Simulation summary

CaZrO3 in its perovskite form, stress-free, space group Pnma | r2SCAN+rVV10 (remark: not checked against measurements) | mean calcium–ligand distance: 2.438 Å | shortest Ca bond length: 2.316 Å | effective number of neighbours coordinating calcium: 6.3 | max. Ca displacement from ideal site: 0.31 Å | mean zirconium–ligand distance: 2.098 Å | shortest Zr bond length: 2.093 Å